Simulation summary

At the LDA level, a neutral nickel antisite on the hafnium site (14-fold site) in hexagonal HfPdNiAl [P-6m2] (32-atom simulation cell) shows a D(E) averaged from about 0.4 eV below to about 0.4 eV above EF of 0.587 states/eV per atom.
At the GGA-PBEsol level, hexagonal KMo3Te3 [P63/m] shows an elastic stiffness constant C44 of 18.14 GPa, a Poisson's ratio (Voigt–Reuss–Hill average) of 0.245, a vL (polycrystal) of 2.963 km/s, a polycrystalline shear wave velocity of 1.722 km/s and a Debye temperature from elastic constants of 191.9 K.
At the GGA-PBEsol level, the (100) surface of Fe2RhAu [I4/mmm] (3.8 Å film) shows an average nearest-neighbour interatomic distance of 2.520 angstrom, a film thickness t from the outermost nuclear positions of 2.430 angstrom and a smallest interatomic separation of 2.469 angstrom.
At the HSE12s level, tetragonal CoPdNi2 [P4/mmm] (remark: doubtful: the cells may be in different spin or electronic states, so their differences needn't come from the stated change) shows a D(E) averaged from about 0.2 eV below to about 0.2 eV above EF of 0.270 states/eV per atom, a spin polarization P close to the Fermi level of -18.17 % and a highest spin moment of any atom of 1.988 μB.
At the GGA-PBEsol level, a (110)-oriented surface of tetragonal Na4InBr5 [I4/m] (t_film = 13.5 Å) shows a CBM depth below vacuum of 1.79 eV.
According to r2SCAN+D3(BJ), Zr2SeTe2S [Cm] has a bulk modulus B0 of 29 GPa.
According to HSE06, neutral hydrogen in an interstitial position in trigonal RbLiPdF6 [P312] (27-atom simulation cell) has a calculated widest DOS gap near the Fermi level EF of 3.049 eV, a calculated energy of the lowest unoccupied state relative to the highest occupied state of 3.049 eV, a net spin magnetisation per cell of 1 μB and a highest spin moment of any atom of 0.645 μB.
According to HSE06, tetragonal Au2Cu2SnSb [I4mm] has a D(E) averaged from about 0.4 eV below to about 0.4 eV above EF of 0.272 states/eV per atom.
At the SevenNet-l3i5 (machine-learned potential) level, a neutral S vacancy (site 4 of 4) in a sheet of W2MoS4Te2 (27-atom cell, from the pure elements) shows an energy of formation of 2.88 eV.
At the r2SCAN+SOC level, rhombohedral Mg2La3Al7 [R-3m] shows a D(E) averaged from about 0.4 eV below to about 0.4 eV above EF of 0.407 states/eV per atom.
At the r²SCAN level, a (11-20)-oriented surface of rhombohedral VTi3C3N [R3m] (t_film = 4.5 Å) shows an average nearest-neighbour interatomic distance of 2.036 angstrom, a film thickness t from the outermost nuclear positions of 3.116 angstrom and a smallest interatomic separation of 1.972 angstrom.
At the r²SCAN level, orthorhombic V6WMo [Amm2] shows a lattice parameter along the a axis of 4.321 angstrom, a lattice parameter b of 6.061 angstrom and a lattice parameter c of 8.456 angstrom.
At the MACE-MPA-0 (machine-learned potential) level, the (001) surface of YRuO3 [Pnma] (10.2 Å film) shows a surface energy σ of 1.36 J/m2.
At the WC level, a (110)-oriented surface of cubic Sc2RhZn [Fm-3m] (t_film = 6.9 Å) shows a work function of 3.63 eV.
According to HSE06, a (100)-oriented surface of tetragonal Sr2ScO3F [P4/nmm] (t_film = 10.1 Å) has an ionization potential of 4.79 eV.
At the HSE12 level, a neutral Zn vacancy (site 2 of 4) in Mg3Zn8Ga [Cm] (36-atom cell) shows a D(E) averaged from about 0.4 eV below to about 0.4 eV above EF of 0.240 states/eV per atom.
According to HSE06, a (010)-oriented surface of monoclinic InGa2As2Sb [Cm] (t_film = 10.5 Å) has a surface energy σ of 0.54 J/m2.
According to GGA-PBEsol, Ge substituting for Tl (8-fold site) in Pd3Tl2S2 [R-3m] (1 in 8) has a D(E) averaged from about 0.4 eV below to about 0.4 eV above EF of 0.497 states/eV per atom.
According to r²SCAN, monoclinic Ir7NiSnGe3 [Cm] has an E_form of -0.05 eV atom⁻¹.
According to GGA-PBEsol, a neutral scandium monovacancy (next to 3 Ga and 4 Si) in orthorhombic Sc4Ga3Si [Pmm2] (32-atom simulation cell) has a D(E) averaged from about 0.4 eV below to about 0.4 eV above EF of 0.738 states/eV per atom.
According to r2SCAN+D3(BJ), a freestanding sheet of monoclinic MoReS3Se [P2/m] (1L) has a cleavage energy of 0.48 J/m2.
According to HSE06, Sr3Pd2Al9 [Immm] has a D(E) averaged from about 0.4 eV below to about 0.4 eV above EF of 0.322 states/eV per atom.
At the SevenNet-l3i5 (machine-learned potential) level, tetragonal SrCaGe [P4/nmm] shows a bulk modulus B0 of 31 GPa.
According to HSE06, the (001) surface of marcasite-type NiSe2 [Pnnm] (3.6 Å film) (remark: doubtful) has a calculated band gap of 0.87 eV.